First-principles data

Compound  Case  Functional  Remark  QCC C_Q for In-115 [MHz]
glassy In$_{2}$O$_{3}$  In atom (bonded to 6 O at 2.13 to 2.27 Å), pristine structure from quench run 5  LAK on r2SCAN geometries  such values missed their lab check, which had only other elements; a learned potential made the glass  149